* rhombohedral silver orthoborate (Ag₃BO₃) [R3̄c], germanium replacing boron: HSE (+1/0) defect level above the top of the valence band 0.89 eV, (+1/0) defect level below the bottom of the conduction band 1.33 eV, (0/−1) defect level above the top of the valence band 1.60 eV, (0/−1) defect level below the bottom of the conduction band 0.62 eV
* orthorhombic Ba₂SnS₄(100) slab [Ama2], outermost layer a half layer of Ba, subsurface S: r²SCAN+rVV10 computed band gap at the surface 2.74 eV